Computed values

Within DFT-r2SCAN, W (Im-3m, #229) (in uniaxial strain normal to (111), lateral lattice held) is found to have a distance between the W-W neighbours that the load stretches most (at 33% tensile strain) of 3.648 Å, a distance between the W-W neighbours that the load stretches most (at 36% tensile strain) of 3.730 Å and a distance between the W-W neighbours that the load stretches most (at 39% tensile strain) of 3.812 Å.